Calculated properties

Co2Sn (No. 194); LAK; computed band gap: 0.00 eV
Sc2Au2Ag3 (C2/m), on the lattice of Sc2Au2Zn3; DFT (LDA); computed band gap: 0.00 eV
HfMo2N2 (No. 71); DFT-r2SCAN; computed band gap: 0.00 eV
BaLa2Fe (R-3m); DFT-PBEsol; computed band gap: 0.00 eV
C10H6O6 (No. 15), external pressure of 6 GPa; r2SCAN+D3(BJ); computed band gap: 2.12 eV
Ca2AlGaN2 (No. 119); DFT-r2SCAN; computed band gap: 0.00 eV
Zn2Hg2SSe3 (No. 156); DFT-HSE06; computed band gap: 0.80 eV
Rh2Pt5 (C2/m), +1% uniaxial strain along [100]; LDA (VWN); computed band gap: 0.00 eV
Pd8Sn2Bi (No. 12), uniaxial strain ε = +0.8% along [100]; DFT-HSE06; computed band gap: 0.00 eV
CoNi2 (C2/m); DFT-PBEsol; computed band gap: 0.00 eV
Pt2Co3Si4 (P3m1); DFT-HSE06; computed band gap: 0.00 eV
Pt3Au (No. 65); DFT-HSE06; computed band gap: 0.00 eV
chalcopyrite MgGeP2; DFT-HSE06; computed band gap: 2.12 eV [experimental value: MgGeP2 (sphalerite, F-43m): band gap 2.0 eV]
Ta2WFe (No. 123), spin-paired calculation; HISS; computed band gap: 0.00 eV
BaOsGeO6 (No. 149); AM05; computed band gap: 0.00 eV
SiO2 (No. 40), external pressure of 16 GPa; r2SCAN0; computed band gap: 9.51 eV [experimental value: SiO2 (amorphous, fused silica) at ambient pressure: band gap 9.0 eV (298 K)]